Simulation summary

Within LDA, TiRuRhIn (space group #216) is found to have a V/N of 14.8 Å3/atom. Within PBEsol, ordered Ta0.75Nb0.25Pt (space group #42) is found to have a density of states within about 0.4 eV of the Fermi energy of 0.759 states/eV per atom, a Hill-averaged shear modulus GH of 122.6 GPa, an E_VRH of 318.8 GPa, a Γ-point frequency of the computational cell's topmost phonon branch of 231.7 cm-1, a ΔH_mix relative to NbPt (Pmma) and TaPt (Pmma) of -2.470 meV per atom and a Poisson's ratio νH in the Hill approximation of 0.300. Be3Hg5S6Se2 (space group #156) was studied in HISS, where its computed Eg^dir equals 0.730 eV and its orientationally averaged effective hole mass (harmonic average) equals 0.295 m₀. Within PBEsol, SrMg4S5 (space group #12) is found to have a conduction-band effective mass of 0.49 m₀.